## HI adsorbed on Ir(111) precovered with 1.9 hfac per nm², 1.61 nm² cell, hfac: hexafluoroacetylacetonate
rev-vdW-DF2 results
minimum adsorbate–surface I–Ir distance: 2.69 angstrom
adsorbate I–H bond length: 1.65 angstrom